First-principles data

| formula | symmetry | case | theory | remark | result |
|---|---|---|---|---|---|
| SiMe3(NHSiMe3) adsorbed on β-Si3N4(0001) with 6.0 OH and 6.0 NH per nm² | - | not dissociated, surface concentration 0.67E14 cm-2 | ωB97M-V//r2SCAN+rVV10 | not checked against measurements; the surface is metastable, as it has a lower form | adsorption energy (negative if bound) -0.89 eV |
| gaseous Mo(CO)3(PH3)⁺ | - | doublet, cation of: tricarbonyl(phosphine)molybdenum | PBE0-D3(BJ)//ωB97X-D3(BJ) | - | electronic energy difference E(quartet) − E(doublet) 0.36 eV |
| CH₃CNC(CH₂)CH₂* → CH₂C(CH₂)NCCH₂* + H* on the Al-terminated θ-CuAl₂(001) surface | - | - | rev-vdW-DF2 | the surface itself rearranges | breaking C-H bond distance at the TS 1.56 Å; rigid-slab imaginary frequency at the first-order saddle point, given as a positive number 1018 cm⁻¹; Bader charge on the adsorbate in the transition state (net) -2.79 e; ZPE(TS) − ZPE(reactant state) -0.16 eV |
| amorphous-phase In₂O₃ | - | O atom (neighbours In at 2.15 Å (which has 5 O), In at 2.16 Å (4 O), In at 2.23 Å (5 O), In at 2.30 Å (7 O); 2.69 Å from the defect) at an O vacancy holding two H (charge 0; as two H on metals; the missing O was bonded to 4 In; nearest metals In at 2.1 Å, In at 2.4 Å, In at 2.7 Å, In at 2.8 Å and In at 3.5 Å) | LAK ΔSCF on r2SCAN geometries | not checked against measurements; a learned potential made the glass; includes a lasting rearrangement of the glass | O 1s XPS binding energy shift vs. the mean over O atoms in the defect-free film 0.25 eV |
| conversion of adsorbed CH₂CH and adsorbed oxygen into adsorbed C₂H₂ and adsorbed OH on W(110) | - | - | harmonic transition-state theory on RPBE//rev-vdW-DF2 | a lower path, on which other bonds change too, may exist | lg(k_f/s⁻¹) at 200 °C, site-normalised, unit coverages -0.9; lg(k_f/s⁻¹) at 300 °C, site-normalised, unit coverages 1.6; lg(k_f/s⁻¹) at 400 °C, site-normalised, unit coverages 3.3; 300 °C reverse rate constant per site at unit coverages, log10(k/s⁻¹) 1.6 |
| amorphous InGaZnO4 of low density (5.24 g/cm³) | - | O atom (bonded to 2 Ga and 1 Zn; 3.46 Å from the defect) at interstitial H (charge +1; as a hydroxyl; nearest metals Ga at 2.4 Å, Ga at 2.5 Å, Ga at 2.5 Å, Ga at 2.6 Å and Zn at 2.8 Å) | r2SCAN | not checked against measurements; a learned potential made the glass; without the cell's charged background, about 0.2 eV higher per unit of positive charge; with the core hole its sign may differ | initial-state ΔBE(O 1s) vs. the O mean in the defect-free film 0.10 eV; defect-induced initial-state shift in the O 1s binding energy of the same atom 0.06 eV |
| wurtzite CdSe | P63mc | C on Se's site, with the pure elements as reservoirs | HSE06 | not checked against measurements | formation energy (charge -2, Fermi level at VBM) 8.95 eV |
| CaNi2Ge2 | I4/mmm | - | PBEsol | - | length of lattice vector a 4.028 Å; unit-cell parameter c 9.9086 Å |
| amorphous indium gallium oxide with an atomic In:Ga ratio of 3:1 | - | In atom (neighbours O at 2.09, 2.13, 2.16, 2.17 and 2.35 Å; H at 1.90 Å; nearest metal In at 3.05 Å; 1.9 Å from the defect) at interstitial H (charge -1; as H on metal; nearest metals In at 1.9 Å, In at 2.0 Å, In at 3.2 Å, In at 3.4 Å and In at 3.5 Å) | LAK ΔSCF on r2SCAN geometries | not checked against measurements; a learned potential made the glass; usually not the lowest form at this charge; without the cell's charged background, about 0.2 eV higher per unit of positive charge | In 3d XPS binding energy shift vs. the mean over In atoms in the defect-free film -0.37 eV |
| Ag_4 on clean α-Al₂O₃(0001) | - | most stable structure that is 3D or stands on the surface | r2SCAN+rVV10 | - | r_min(Ag-Ag) within the cluster 2.59 Å; shortest distance to a surface O atom 2.30 Å; net Bader charge of the cluster -0.01 e; Hirshfeld net spin population N↑ − N↓ of the cluster 0.0 μ_B; cluster adhesion energy referenced to the unrelaxed gas-phase cluster in its supported shape (positive means bound) 3.03 eV |
| Ce-doped polar orthorhombic Hf₀.₅Zr₀.₅O₂ (Pca2₁) with Ce on 25% of cation sites | - | fully relaxed, one Hf₁₂Zr₁₂Ce₈O₆₄ special quasirandom structure (SQS), single-domain, x_1 along the long axis and x_3 along P, with P referenced to fluorite | HSE06 | not checked against measurements; the polar phase is strongly distorted | piezoelectric stress coefficient e31 -1.14 C/m²; piezoelectric stress coefficient e32 -1.20 C/m²; piezoelectric stress coefficient e15 -0.18 C/m²; piezoelectric stress coefficient e24 0.63 C/m² |
| elementary step *Al(acac)Cl → *AlCl + *acac over Al/Co-terminated CoAl(110) | - | acac: acetylacetonate | RPBE//rev-vdW-DF2 | the program warned about an electronic state; DFT didn't follow the whole path | barrier height from the adsorbed reactant to the transition state 0.86 eV |